Computed values

At the r2SCAN meta-GGA level, an O atom (bonded to 2 In and 1 Ga; 3.66 Å from the defect) at an O vacancy holding two H (charge +2; as one H on metal and a hydroxyl; the missing O was bonded to 2 Ga and 1 Zn; nearest metals Ga at 1.9 Å, Ga at 1.9 Å, Zn at 2.6 Å, In at 3.6 Å and Ga at 3.8 Å) in low-density a-InGaZnO₄ (ρ = 5.24 g/cm³) (remark: such values missed their lab check; a learned potential made the glass) shows a ¹⁷O NMR quadrupolar coupling parameter C_Q of 5.50 MHz and an asymmetry η_Q of the quadrupole coupling tensor of 0.52.